* gas-phase dissociative ionization e⁻ + Y(NH2)(OiPr)2 → Y(NH2)(OiPr)⁺ + OiPr + 2 e⁻: r2SCAN-D4//ωB97X-D3(BJ) (remark: not checked against measurements) thermochemical threshold E_th(0 K) 9.99 eV
* Na adatom on W(100): PBEsol (remark: the same calculation in r2SCAN+rVV10 missed its lab check on metal adatoms) adatom binding energy relative to the free atom (negative = bound) -2.148 eV
* polar orthorhombic Hf₀.₅Zr₀.₅O₂ doped with 3.12% Sr (cation-site basis) with both compensating (1.56%) and uncompensated (1.56%) vacancies on the O sites, stress-free boundary conditions, one quasirandom Zr₁₆Hf₁₅SrO₆₂ simulation cell, whole-cell polarization switching that swaps polar and spacer layers: r²SCAN (remark: the same calculation in r2SCAN+rVV10 missed its lab check; real films switch at far lower fields) intrinsic coercive field from max. dE/dP along the path, forward switching 9.9 MV/cm, intrinsic coercive field from the maximum slope of the switching path, backward 8.6 MV/cm
* bare hexagonal La2O3(0001), surface O atom (bonded to 4 La; 0.9 Å below the adsorbate-free surface's top heavy atom) beside reacted HBr (split into Br (on La) and H (on O)), coverage 0.83 per nm²: HSE06 ΔSCF on r2SCAN+rVV10 geometries (remark: its lab check passed, but had no case like this; other products may be lower; a little less sure, as it converged slowly) O 1s binding energy (referenced to the vacuum level of the adsorbate-free surface, calibrated to one measured line) 532.95 eV
* hafnium [P6₃/mmc], Au(Hf): r²SCAN Au magnetic moment 0 Bohr magnetons, trace of the relaxation volume tensor -7.1 Å3, shortest gold-hafnium distance 3.09 Å
* HF-assisted aqueous H₂O₂ oxidation of Si-H in the Si(SiH₃)₃-H model cluster of silicon, extra explicit H2O: 3, etchant: 1 M and preassociated, oxidation: single-step: ωB97M-V/SMD//B3LYP-D4 (remark: this method missed its lab check; the change with temperature is unreliable) Δ‡G at 80 °C (greatest increase from the reactants or any preceding local minimum) 155.0 kJ mol⁻¹, log10 of the Eyring rate constant per bond (s⁻¹) at 80 °C and 1 M preassociated etchant -10.1
* the aqueous cleavage of the Ge-Ge bond of Ge(OH)2-Ge on an edge of a ten-atom cage cut from germanium and capped with H, as on a (100) face (a cluster model of germanium) by HF2⁻, 3 further explicit waters, etchant at 1 mol/L, associative path: r2SCAN-D4/SMD//B3LYP-D4 (remark: this method missed its lab check; the change with temperature is unreliable; ωB97M-V's barriers for Ge and SiGe are far above those from measured etch rates) per-bond log10 TST rate (rate in s⁻¹) for 1 M etchant at T = 80 °C -3.2
* InP (F-43m) with Hg on 6.25% of the In sites (1.2×10²¹ cm⁻³), periodic array of neutral dopants, at the undoped r2SCAN+rVV10 lattice, no spin-orbit coupling: HSE06 on r2SCAN geometries (remark: not checked against measurements) no. of itinerant holes per dopant atom 1, calculated E_g (undoped host) 1.389 eV
* amorphous indium gallium zinc oxide with an atomic ratio of In:Ga:Zn = 1:3:6, O atom (bonded to 1 In, 1 Ga and 1 Zn; 2.10 Å from the defect) at interstitial H (charge -1; as a hydroxyl; nearest metals Zn at 2.6 Å, Zn at 2.7 Å, Zn at 2.9 Å, Ga at 3.0 Å and In at 3.2 Å): HSE06 on r2SCAN geometries (remark: such values missed their lab check; a learned potential made the glass; it may ionize in a larger cell; metals trap two of the electrons, and in HSE06 such forms are almost never as stable as charge +1) NQCC C_Q for ¹⁷O 2.91 MHz
* Al(Me-amd)Cl2 adsorbed on Al-terminated θ-CuAl2(001), Me-amd: N,N'-dimethylacetamidinate: detailed balance with unit sticking on optB88-vdW//rev-vdW-DF2 (remark: the same calculation in rev-vdW-DF2 missed its lab check on binding energies) log₁₀ of the desorption rate coefficient in s⁻¹ at 200 °C 0.2
* a-CaMgSi₂O₆, reaction Ca-O + H2 → Ca-H + H-O of one molecule with one Ca-O bond, at one 2.36 Å bond picked as typical, with the attacked Ca bonded to 6 O, and the leaving O to 1 Si, 1 Mg and 1 Ca at angles of 104° and 129° to the bond, at the transition state: r2SCAN+rVV10 (remark: a learned potential made the glass; the attacked bond doesn't fully break) Bader effective charge of the Ca being attacked 1.60 e, leaving O Bader charge -1.53 e, Bader charge of the molecule-derived attacking H -0.71 e, Bader charge on the transferred H atom 0.66 e
* gas-phase dissociative electron attachment e⁻ + TeCl(OSiMe3) → TeCl⁻ + OSiMe3: CCSD(T)//ωB97X-D3(BJ) (remark: not checked against measurements) thermochemical threshold E_th(0 K) 0.62 eV
* m-hafnium oxide, nearest-neighbor Liᵢ–In(Hf) pair, charge -1, spin 1/2, about C1 symmetry, nucleus: In with 7 O at 2.14 to 2.42 Å and 1 Li at 2.42 Å, part of the defect, 4.95 Å from the atom with the most spin: DD-PBE0 on HSE06 geometries (remark: this charge is never the stable one; the isotropic part lacks core polarization) indium-115 isotropic HFC constant 13.4 MHz, axial component of the ¹¹⁵In hyperfine tensor, (A∥ − a_iso)/2 0.08 MHz
* adsorbate-free Pt(111) surface, ordered monolayer of the alkyne C14H26 (R-C≡CH → RCC* + ½ H2, R = dodecyl), surface density 4.28 molecules per nm², 2 in each cell: BEEF-vdW on rev-vdW-DF2 geometries (remark: this kind of calculation missed its lab check; such changes were mostly too negative) work function change upon coating -2.33 eV
* amorphous indium gallium zinc oxide with an atomic ratio of In:Ga:Zn = 5:1:3, O atom (bonded to 1 In, 1 Ga and 2 Zn; to 1 Ga and 2 Zn without the defect; 2.92 Å from the defect) at an O vacancy holding two H (charge +2; as one H on metal and a hydroxyl; the missing O was bonded to 2 In and 2 Zn; nearest metals In at 1.9 Å, Zn at 2.1 Å, Zn at 2.2 Å, In at 2.6 Å and Zn at 3.7 Å): r²SCAN (remark: such values missed their lab check; a learned potential made the glass) NQCC C_Q for ¹⁷O 3.78 MHz, EFG tensor asymmetry 0.23
* amorphous indium gallium zinc oxide with an atomic ratio of In:Ga:Zn = 1:4:1, O atom (of a hydroxyl; neighbours Ga at 1.93 Å (which has 5 O), Zn at 1.99 Å (3 O), In at 2.45 Å (5 O); H at 0.999 Å; 1.0 Å from the defect) at interstitial H (charge -1; as a hydroxyl; nearest metals Ga at 2.4 Å, Zn at 2.5 Å, Ga at 2.8 Å, In at 2.8 Å and Zn at 3.0 Å): LAK on r2SCAN geometries (remark: such values missed their lab check; a learned potential made the glass; metals trap two of the electrons, and in HSE06 such forms are almost never as stable as charge +1; the sign means little, as η is near 1) NQCC C_Q for ¹⁷O -4.87 MHz, EFG tensor asymmetry 0.92